First-principles data

crystal; symmetry; system; functional; relative increase in electron-phonon resistivity with temperature at 300 K in r²SCAN (spin-orbit correction included, if any) [% per K]
Lu2ZrN2; Immm; -; Ziman's formula (on r²SCAN's electron-phonon coupling, with PBEsol's spin-orbit correction); 0.420
calcium hafnium nitride CaHf3N4; Pm-3m; spin-orbit: if heavy; Ziman's formula (on r²SCAN's electron-phonon coupling, with PBEsol's spin-orbit correction); 0.421
CdPb2As2; R-3m; -; Ziman's formula (on r²SCAN's electron-phonon coupling, with PBEsol's spin-orbit correction); 0.341
Y3HgSe2; Immm; -; Ziman's formula (on r²SCAN's electron-phonon coupling, with PBEsol's spin-orbit correction); 0.350
Y3HfN4; Cmmm; -; Ziman's formula (on r²SCAN's electron-phonon coupling, with PBEsol's spin-orbit correction); 0.465
ScSn2 intermetallic; I4_1/amd; -; Ziman's formula (on r²SCAN's electron-phonon coupling, with PBEsol's spin-orbit correction); 0.354
tantalum gallium silicide Ta3GaSi; Pmc2_1; spin-orbit: if heavy; Ziman's formula (on r²SCAN's electron-phonon coupling, with PBEsol's spin-orbit correction); 0.364
Hf2MoTl intermetallic; P4/mmm; -; Ziman's formula (on r²SCAN's electron-phonon coupling, with PBEsol's spin-orbit correction); 0.351
Ti5Sn3; P63/mcm; -; Ziman's formula (on r²SCAN's electron-phonon coupling, with PBEsol's spin-orbit correction); 0.361
Hf3GeN; Cmcm; -; Ziman's formula (on r²SCAN's electron-phonon coupling, with PBEsol's spin-orbit correction); 0.383
NaAuBi; F-43m; -; Ziman's formula (on r²SCAN's electron-phonon coupling, with PBEsol's spin-orbit correction); 0.340
Sc2SnSb; Cmcm; -; Ziman's formula (on r²SCAN's electron-phonon coupling, with PBEsol's spin-orbit correction); 0.359